Computed values

With r²SCAN, we obtain for VMn₂As₄ (vanadium manganese arsenide) (C2/m, monoclinic) a states at the Fermi level per eV per atom of its element (V 3d) of 0.45, a states at the Fermi level per eV per atom of its element (Mn 3d) of 0.25, a states at the Fermi level per eV per atom of its element (As 4s) of 0.013 and a states at the Fermi level per eV per atom of its element (As 4p) of 0.21. Calculations on the Zr-Ga-Al compound ZrGaAl (P6̄m2, hexagonal) with r²SCAN yield a states at the Fermi level per eV per atom of its element (Zr 4d) of 0.46, a states at the Fermi level per eV per atom of its element (Ga 4s) of 0.005, a states at the Fermi level per eV per atom of its element (Ga 4p) of 0.070 and a states at the Fermi level per eV per atom of its element (Al 3p) of 0.084. With r2SCAN+rVV10, we obtain for P (Pmna) a states at the Fermi level per eV per atom of its element (P 3p) of 0.007. With r²SCAN, we obtain for the Rh-Pt-Zn-In compound RhPtZnIn (F4̄3m, cubic) a states at the Fermi level per eV per atom of its element (Rh 4d) of 1.04, a states at the Fermi level per eV per atom of its element (Pt 5d) of 0.43, a states at the Fermi level per eV per atom of its element (Zn 3d) of 0.007, a states at the Fermi level per eV per atom of its element (In 5s) of 0.038 and a states at the Fermi level per eV per atom of its element (In 5p) of 0.42. With r²SCAN, we obtain for B2 FeRh a states at the Fermi level per eV per atom of its element (Fe 3d) of 1.31 and a states at the Fermi level per eV per atom of its element (Rh 4d) of 0.27. With r²SCAN, we obtain for Y2CoGa (Amm2) a states at the Fermi level per eV per atom of its element (Y 4d) of 0.84, a states at the Fermi level per eV per atom of its element (Co 3d) of 0.93, a states at the Fermi level per eV per atom of its element (Ga 4s) of 0.018 and a states at the Fermi level per eV per atom of its element (Ga 4p) of 0.78. With r²SCAN, we obtain for FeNiIr (Imm2) a states at the Fermi level per eV per atom of its element (Fe 3d) of 0.54, a states at the Fermi level per eV per atom of its element (Ni 3d) of 1.10 and a states at the Fermi level per eV per atom of its element (Ir 5d) of 0.91. Calculations on CN₄Ti₅ (Immm, orthorhombic) with r²SCAN yield a states at the Fermi level per eV per atom of its element (Ti 3d) of 0.62, a states at the Fermi level per eV per atom of its element (C 2p) of 0.12 and a states at the Fermi level per eV per atom of its element (N 2p) of 0.10. Calculations on the Ti-V-Ga compound Ti₃VGa₂ (Cmmm, orthorhombic) with r²SCAN yield a states at the Fermi level per eV per atom of its element (Ti 3d) of 0.86, a states at the Fermi level per eV per atom of its element (V 3d) of 0.98, a states at the Fermi level per eV per atom of its element (Ga 4s) of 0.007 and a states at the Fermi level per eV per atom of its element (Ga 4p) of 0.16. With r²SCAN, we obtain for the Eu-In compound EuIn (P4/mmm, tetragonal) a states at the Fermi level per eV per atom of its element (Eu 5d) of 0.57, a states at the Fermi level per eV per atom of its element (Eu 4f) of 0.53, a states at the Fermi level per eV per atom of its element (In 5s) of 0.033 and a states at the Fermi level per eV per atom of its element (In 5p) of 0.62. With r2SCAN+rVV10, we obtain for Sn6PSe3S2 (C2/m) a states at the Fermi level per eV per atom of its element (Sn 5s) of 0.14, a states at the Fermi level per eV per atom of its element (Sn 5p) of 0.13, a states at the Fermi level per eV per atom of its element (P 3p) of 0.38, a states at the Fermi level per eV per atom of its element (Se 4p) of 0.23 and a states at the Fermi level per eV per atom of its element (S 3p) of 0.18. Calculations on the Ba-Cu-Ag compound Ba₃Cu₂Ag₄ (C2/m, monoclinic) with r²SCAN yield a states at the Fermi level per eV per atom of its element (Ba 5d) of 0.53, a states at the Fermi level per eV per atom of its element (Cu 3d) of 0.043 and a states at the Fermi level per eV per atom of its element (Ag 4d) of 0.023. Calculations on CoZnSb (cobalt zinc antimonide) (F4̄3m, cubic) with r²SCAN yield a states at the Fermi level per eV per atom of its element (Co 3d) of 1.25, a states at the Fermi level per eV per atom of its element (Zn 3d) of 0.020, a states at the Fermi level per eV per atom of its element (Sb 5s) of 0.042 and a states at the Fermi level per eV per atom of its element (Sb 5p) of 0.46. With r²SCAN, we obtain for YAuZn2 (Cmcm) a states at the Fermi level per eV per atom of its element (Y 4d) of 1.21, a states at the Fermi level per eV per atom of its element (Au 5d) of 0.070 and a states at the Fermi level per eV per atom of its element (Zn 3d) of 0.011. With r²SCAN, we obtain for Ni₅Pt₂GaSi₂ (nickel platinum gallium silicide) (P4/mbm, tetragonal) a states at the Fermi level per eV per atom of its element (Ni 3d) of 0.50, a states at the Fermi level per eV per atom of its element (Pt 5d) of 0.28, a states at the Fermi level per eV per atom of its element (Ga 4s) of 0.017, a states at the Fermi level per eV per atom of its element (Ga 4p) of 0.38 and a states at the Fermi level per eV per atom of its element (Si 3p) of 0.27. With r²SCAN, we obtain for the La-Co-Al compound La₅CoAl₂ (Pbam, orthorhombic) a states at the Fermi level per eV per atom of its element (La 5d) of 0.87, a states at the Fermi level per eV per atom of its element (La 4f) of 0.089, a states at the Fermi level per eV per atom of its element (Co 3d) of 0.35 and a states at the Fermi level per eV per atom of its element (Al 3p) of 0.73. With r²SCAN, we obtain for the Sc-Mg-Hf compound Sc₈MgHf₂ (C2/m, monoclinic) a states at the Fermi level per eV per atom of its element (Sc 3d) of 1.00 and a states at the Fermi level per eV per atom of its element (Hf 5d) of 0.73. With r2SCAN+rVV10, we obtain for SbSe₂ (Cmcm, orthorhombic) a states at the Fermi level per eV per atom of its element (Sb 5s) of 0.18, a states at the Fermi level per eV per atom of its element (Sb 5p) of 0.096 and a states at the Fermi level per eV per atom of its element (Se 4p) of 0.50. Calculations on Zr3N2 (Immm) with r²SCAN yield a states at the Fermi level per eV per atom of its element (Zr 4d) of 0.56 and a states at the Fermi level per eV per atom of its element (N 2p) of 0.089. Calculations on the Mg-Ni-Pd-In compound Mg₃NiPd₂In₃ (P6̄2m, hexagonal) with r²SCAN yield a states at the Fermi level per eV per atom of its element (Ni 3d) of 0.41, a states at the Fermi level per eV per atom of its element (Pd 4d) of 0.12, a states at the Fermi level per eV per atom of its element (In 5s) of 0.088 and a states at the Fermi level per eV per atom of its element (In 5p) of 0.45. With r²SCAN, we obtain for YRhSi₃ (yttrium rhodium silicide) (I4mm, tetragonal) a states at the Fermi level per eV per atom of its element (Y 4d) of 0.28, a states at the Fermi level per eV per atom of its element (Rh 4d) of 0.25 and a states at the Fermi level per eV per atom of its element (Si 3p) of 0.21. With r2SCAN+rVV10, we obtain for SnBiSb₂ (tin bismuth antimonide) (P4/mmm, tetragonal) a states at the Fermi level per eV per atom of its element (Sn 5s) of 0.18, a states at the Fermi level per eV per atom of its element (Sn 5p) of 0.30, a states at the Fermi level per eV per atom of its element (Bi 6s) of 0.048, a states at the Fermi level per eV per atom of its element (Bi 6p) of 0.39, a states at the Fermi level per eV per atom of its element (Sb 5s) of 0.040 and a states at the Fermi level per eV per atom of its element (Sb 5p) of 0.51. With r²SCAN, we obtain for the Mn-Pt-Ag compound Mn₂Pt₉Ag (P4/mmm, tetragonal) a states at the Fermi level per eV per atom of its element (Mn 3d) of 0.24, a states at the Fermi level per eV per atom of its element (Pt 5d) of 0.86 and a states at the Fermi level per eV per atom of its element (Ag 4d) of 0.16. With r2SCAN+rVV10, we obtain for NaAgCl₅ (sodium silver chloride) (C2/c, monoclinic) a states at the Fermi level per eV per atom of its element (Ag 4d) of 0.21 and a states at the Fermi level per eV per atom of its element (Cl 3p) of 0.088.